First-principles data

| Crystal | Space group | Case | Functional | Formation enthalpy [eV] |
|---|---|---|---|---|
| cubic KSrIrTaO$_{6}$ | No. 216 | neutral missing oxygen atom, oxygen-rich environment | DFT (r2SCAN) | 4.06 |
| Tl2Ir2O7 | Fd-3m | neutral O vacancy, O-rich | DFT (r2SCAN) | 0.34 |
| tetragonal CaSn$_{2}$Te$_{3}$ | No. 139 | neutral missing calcium atom, calcium-rich environment | DFT (r2SCAN) | 3.59 |
| Ca3Zn3Al10Te20 | P1 | neutral Al vacancy, Al-rich | DFT (r2SCAN) | -0.42 |
| WMoGa2B2 | Pmmn | neutral Ga vacancy, Ga-rich | DFT (r2SCAN) | 0.23 |
| triclinic MnTi$_{3}$O$_{6}$ | No. 1 | neutral missing oxygen atom, oxygen-rich environment | r²SCAN+U | 5.96 |
| vanadium aluminum carbide MAX phase | No. 194 | neutral missing carbon atom, carbon-rich environment | DFT (r2SCAN) | 2.54 |
| orthorhombic Ba$_{4}$B$_{11}$O$_{20}$F | No. 36 | neutral missing oxygen atom, oxygen-rich environment | DFT (r2SCAN) | 5.87 |
| rhombohedral Sr$_{12}$Ca$_{4}$BiAs$_{3}$Te$_{10}$ | No. 160 | neutral missing tellurium atom, tellurium-rich environment | r²SCAN+rVV10 | 4.67 |
| monoclinic Ni$_{31}$MnO$_{32}$ | No. 10 | neutral missing nickel atom, nickel-rich environment | r²SCAN+U | 1.64 |
| K5Ba3Bi4Zr4O24 | P-43m | neutral O vacancy, O-rich | DFT (r2SCAN) | 0.14 |
| tetragonal Ta$_{3}$Ni$_{4}$Pt$_{2}$ | No. 139 | neutral missing nickel atom, nickel-rich environment | DFT (r2SCAN) | 1.75 |
| tetragonal LiTlAgInS$_{4}$ | No. 82 | neutral missing silver atom, silver-rich environment | r²SCAN+rVV10 | 1.47 |
| cubic Cd$_{4}$Zn$_{12}$Se$_{15}$ | No. 217 | neutral missing cadmium atom, cadmium-rich environment | DFT (r2SCAN) | 3.06 |
| orthorhombic NaGeB$_{3}$O$_{7}$ | No. 33 | neutral missing germanium atom, germanium-rich environment | DFT (r2SCAN) | 8.63 |
| PbSm2ZrO7 | Imma | neutral vacant O site, O-rich conditions | DFT (r2SCAN) | 2.31 |
| tetragonal Sr$_{2}$GaNbO$_{6}$ | No. 87 | neutral missing oxygen atom, oxygen-rich environment | DFT (r2SCAN) | 5.87 |
| Ca8MgCd3As4Te6 | Pm | neutral As vacancy, As-rich | r²SCAN+rVV10 | 2.92 |
| PbCdTeO6 | P312 | neutral O vacancy, O-rich | r²SCANh | 2.40 |
| orthorhombic silver chromate | - | neutral missing oxygen atom, oxygen-rich environment | DFT (r2SCAN) | 2.80 |
| ScHf3Pt4Sn4 | P-43m | neutral Hf vacancy, Hf-rich | DFT (r2SCAN) | 4.41 |
| Hf3N4 | Pnma | neutral N vacancy, N-rich | DFT (r2SCAN) | 3.14 |
| orthorhombic CaNd$_{2}$Os$_{3}$Si$_{9}$ | No. 65 | neutral missing neodymium atom, neodymium-rich environment | DFT (r2SCAN) | 4.50 |
| triclinic AlVO$_{4}$ (aluminum vanadate) | No. 2 | neutral missing oxygen atom, oxygen-rich environment | r²SCAN+U | 3.86 |
| trigonal B$_{14}$C$_{12}$N$_{13}$ | No. 147 | neutral missing nitrogen atom, nitrogen-rich environment | DFT (r2SCAN) | 5.93 |
| tetragonal AlAs (aluminum arsenide) | No. 136 | neutral missing aluminum atom, aluminum-rich environment | DFT (r2SCAN) | 4.36 |
| tetragonal Ag$_{2}$GaBO$_{4}$ | No. 82 | neutral missing oxygen atom, oxygen-rich environment | DFT (r2SCAN) | 2.86 |
| cubic LiCoV$_{4}$O$_{8}$ | No. 216 | neutral missing oxygen atom, oxygen-rich environment | DFT (r2SCAN) | 5.39 |
| La12BiMg3Al5Se27 | P1 | neutral Se vacancy, Se-rich | DFT (r2SCAN) | 3.36 |
| triclinic Li$_{16}$Zn$_{8}$Al$_{16}$Se$_{37}$S$_{2}$ | No. 1 | neutral missing zinc atom, zinc-rich environment | r²SCAN+rVV10 | 0.07 |
| β-lithium metatitanate | - | neutral missing oxygen atom, oxygen-rich environment | DFT (r2SCAN) | 6.21 |
| triclinic Zr$_{3}$TeO$_{8}$ | No. 2 | neutral missing zirconium atom, zirconium-rich environment | DFT (r2SCAN) | 10.71 |